1. Sn₃Ag₂ (space group P3̄m1): AM05 volume 23.7 Å³/atom
2. ordered MgSe₀.₇₅Te₀.₂₅ (space group Cm): TPSS (remark: doubtful: it includes the strain energy of another functional's geometry) formation energy -1.22 eV/atom
3. PbSn₇ (space group P4̄3m): hybrid DFT (HSE06) formation energy 0.04 eV/atom
4. Au₅Pt (space group Cmmm), biaxially strained by -3.6% in the (100) plane, cell otherwise fixed: EAM (force field) (remark: without LO-TO splitting) highest zone-center phonon frequency 160 cm-1
5. ordered ZrW₀.₅Mo₁.₅ (space group R3̄m): hybrid DFT (HSE06) formation energy -0.12 eV/atom
6. PtCoSi₄ (space group P4/mmm), P = 6 GPa: DFT (r2SCAN) volume 13.6 Å³/atom
7. PbAlBHfSe₆ (space group R3): DFT (PBEsol) elastic Debye temperature 176.5 K
8. Hg4Zn3Se2Te5 (space group R3m), +2.4% biaxial strain in the (11-20) plane: r2SCAN+SOC volume 31.4 Å³/atom
9. Al₂GaAs₃ (space group Imm2), P = 1 GPa: PET-OMat-S (machine-learned potential) mean lattice thermal conductivity at 300 K 39.38 W/(m K), mean lattice thermal conductivity at 300 K with a single isotope of each element 39.82 W/(m K)
10. InGa3N4 (space group R3m): DFT (PBEsol) lowest optical phonon at the zone centre (negative if imaginary) 73.91 cm⁻¹
11. Cu₄Zr₆TiSc (space group I4mm), -2.4% (001) biaxial strain: DFT (r2SCAN) calculated band gap 0.00 eV
12. beta-beryllium monoxide, +1% strain applied along the [110] axis: PET-MAD-S 1.6 (machine-learned potential) (remark: without LO-TO splitting) highest zone-center phonon frequency 990 cm-1; vs experimental value: unstrained BeO (bromellite, P63mc): highest zone-centre phonon = 1097 cm⁻¹ (Raman)